| Compound | System | Method | Remark | Segregation energy from the same sort of site in bulk TiSi2 (negative if bound) (most stable site) [eV] |
|---|---|---|---|---|
| Mo occupying Si sites at the (113) twin plane in C54 TiSi2 | 1.4 nm⁻² solute, setting a < b < c | PBEsol | not checked against measurements | -1.86 |